DFT results

formula; system; method; remark; result
wurtzite ZnO; In–N complex (In_Zn–N_O), charge +1, spin 1/2, about C1 symmetry, nucleus: O with 4 Zn at 1.97 to 1.99 Å, 3.14 Å from the atom with the most spin; HSE; -; net p spin on the atom (in its PAW sphere) 0.030 electrons
amorphous InGaZnO4 surface carrying 6.9 × 10¹⁴ OH/cm²; "band of the Ga-O stretch of O bonded to Ga and Si (mixed with the antisymmetric Si-Cl stretch of Cl bonded to Si; one mode per cell) at the reacting site before the step O-H* + O-Si(SiCl3)Cl2* → (O)2Si(SiCl3)Cl* + HCl (earlier: Si2Cl6 binds at O-H and loses Cl as HCl; SiCl3 = trichlorosilyl), cell area 1.2 nm²"; rev-vdW-DF2; "such values missed their lab check in r2SCAN+rVV10; one small patch, and a learned potential made the glass"; harmonic wavenumber 559 cm-1
Ge(111)-H surface (one H on each top Ge atom) at an adsorbed HCl coverage of 0.8 per nm²; reaction HCl(g) → HCl(surface, split or whole), 1.25 nm² surface cell; HSE06//r2SCAN+rVV10; "r2SCAN+rVV10 missed its lab check on metals; a rebuilt layer, which a real surface needn't reach"; mean reaction energy (from zero up to this coverage) 0.21 eV
Si(100)(2×1) with 0.5 ML OH and 0.5 ML H paired on each dimer, with OH confined to one side of the row; "C atom (in a molecule with no bond to the surface; bonded to 3 H and Si; one of 3 alike) of intact adsorbed SiMe3(OMe), 0.85 nm⁻² coverage"; r2SCAN on r2SCAN+rVV10 geometries; the surface is metastable, as it has a lower form; "Bader charge of C (ground state) -0.69 e; Bader charge of C (with the core hole, counting its charge) -1.40 e; adsorbate's gain of Bader electrons with the core hole (which overstates the charge transfer) 0.05; range of the initial-state C 1s shifts over the like atoms (highest less lowest) 0.34 eV"